{"formula": "Si3C5", "sg": "P-43m", "case": "-2.25% biaxial strain in the (001) plane", "xc": "PBE", "remark": "without LO-TO splitting", "highest-frequency Γ mode without LO–TO splitting [cm^-1]": 919}